Computed values

- BeCdSSe (P3m1): PBEsol+D3(BJ) cell volume per atom 20 Å³/atom
- CaMg2Sb2 (P-3m1), (0001) biaxial strain, ε∥ = -1.5%, ε⊥ = 0: LDA average electron effective mass 0.27 m_e